Simulation summary

Calculations on TaV3O10 (P1) with hybrid DFT (HSE06) (remark: doubtful: it includes the strain energy of another functional's geometry) yield an E_mix (ref. Ta2O5 and V2O5, both C2/c) of 3.710 meV per atom.